## CH2F2 adsorbed on bare Ge(100), with buckled dimers (p(2×2)), coverage 0.78 per nm², intact
r2SCAN+rVV10 results
shortest adsorbate-surface F(ads)···Ge(surf) contact (non-bonded): 2.61 Å
maximum change in C–F bond length upon adsorption: 0.023 Å
maximum change in C–H bond length upon adsorption: -0.002 Å

## WF6(ads) on Si0.5Ge0.5(100)-(2×1)-H, with two H per dimer, one on each atom, coverage 0.82 per nm², intact
r2SCAN+rVV10 results
remark: the gap nearly closes, so it's sensitive to the cell and method; one random arrangement of the alloy
shortest adsorbate-surface F(ads)···Ge(surf) contact (non-bonded): 3.29 Å
maximum change in W–F bond length upon adsorption: 0.013 Å